First-principles data

DFT (PBEsol) gives the (11-20) surface of KNCO (R3m) (12.5 Å film) an ionization potential of 5.64 eV. DFT (LDA) predicts that an atomically thin sheet of HfTeSe4 (P2/m, No. 10) (4 layers) has an ionization potential of 5.78 eV. hybrid DFT (HSE06) gives a K2MgH4(001) slab (I4/mmm, No. 139) (6.7 Å film) an ionization potential of 4.13 eV. HISS+SOC gives an atomically thin sheet of ScTaO4 (scandium tantalate) (P2/m, No. 10) (2 layers) an ionization potential of 9.80 eV. HISS+SOC gives a BaSrSi(100) slab (Pnma, No. 62) (4.2 Å film) an ionization potential of 2.32 eV. hybrid DFT (HSE06) predicts that an AcCN2F(010) slab (P21/m, No. 11) (6.2 Å film) has an ionization potential of 5.58 eV. DFT (LDA) gives a Ca2AuN(110) slab (Cmcm, No. 63) (6.8 Å film) an ionization potential of 2.82 eV. hybrid DFT (HSE06) predicts that a Rb2CdO2(001) slab (Pbcn, No. 60) (12.6 Å film) has an ionization potential of 3.67 eV. DFT (r2SCAN) gives an In2Ga2P3As(11-20) slab (P3m1, No. 156) (6.0 Å film) an ionization potential of 5.64 eV. HISS+SOC predicts that the (100) surface of MgCd2Se3 (C2/m) (11.8 Å film) has an ionization potential of 5.79 eV. DFT (r2SCAN) predicts that a Cs2Cu2SSe(010) slab (Amm2, No. 38) (5.4 Å film) has an ionization potential of 2.14 eV. TASK predicts that a (100)-oriented slab of Rb2AuCuTe2 (about 8 Å thick (on the ordered crystal's own axes)) has an ionization potential of 3.32 eV. DFT (PBEsol) predicts that a LaSeO3F(001) slab (P21/m, No. 11) (13.4 Å film) has an ionization potential of 5.51 eV. DFT (PBEsol) gives the (010) surface of KTl2Br3 (Immm) (16.4 Å film) an ionization potential of 5.34 eV. DFT (r2SCAN) predicts that a Pb4SnSSe4(110) slab (C2/m, No. 12) (8.1 Å film) has an ionization potential of 4.86 eV. hybrid DFT (HSE06) predicts that a CaPb2Te3(010) slab (Immm, No. 71) (9.6 Å film) has an ionization potential of 4.80 eV. BEEF-vdW gives a sheet of Pt3TeS2Se3 (Cm) (3 layers) (remark: doubtful) an ionization potential of 4.88 eV. hybrid DFT (HSE06) predicts that a LaLu2AlO6(010) slab (Pmn21, No. 31) (11.1 Å film) has an ionization potential of 5.59 eV. hybrid DFT (HSE06) gives an InGaNAs(11-20) slab (R3m, No. 160) (5.6 Å film) an ionization potential of 5.29 eV. r2SCAN+D3(BJ)-ATM gives a HfMoO4(110) slab (I41/amd, No. 141) (5.3 Å film) an ionization potential of 4.33 eV. hybrid DFT (HSE06) predicts that a Rb2CuVS4(010) slab (Fddd, No. 70) (16.6 Å film) has an ionization potential of 4.93 eV. DFT (r2SCAN) predicts that a CaAg4P2(001) slab (P42/mnm, No. 136) (4.1 Å film) has an ionization potential of 4.61 eV. DFT (PBEsol) predicts that a GaBP2(11-20) slab (P3m1, No. 156) (5.2 Å film) has an ionization potential of 5.15 eV. TM gives the (11-20) surface of KYO2 (P63/mmc) (6.9 Å film) an ionization potential of 3.15 eV. SOGGA predicts that an YbH2O2Cl(010) slab (P21/m, No. 11) (5.3 Å film) (remark: 4f levels left out) has an ionization potential of 7.10 eV. r2SCAN+rVV10 gives the (100) surface of ZnTa2O6 (zinc tantalate) (Imm2, No. 44) (5.6 Å film) an ionization potential of 7.12 eV. DFT (PBEsol) gives a Be2Nd2SiO7(100) slab (P-421m, No. 113) (3.7 Å film) an ionization potential of 3.96 eV. DFT (r2SCAN) predicts that a Pb3SnSe4(100) slab (I4/mmm, No. 139) (12.1 Å film) has an ionization potential of 4.31 eV. HSEsol+SOC predicts that a SrCa3Ge2(110) slab (Pmc21, No. 26) (12.8 Å film) has an ionization potential of 2.55 eV. r2SCAN+D3(BJ)-ATM gives an atomically thin sheet of CuSe2Cl (P21/c, No. 14) (3 layers) an ionization potential of 5.71 eV. r2SCAN+SOC gives a Ra2Sn(111) slab (Fm-3m, No. 225) (9.8 Å film) an ionization potential of 2.12 eV. DFT (PBEsol) predicts that a sheet of Sn2S3Te has an ionization potential of 5.91 eV.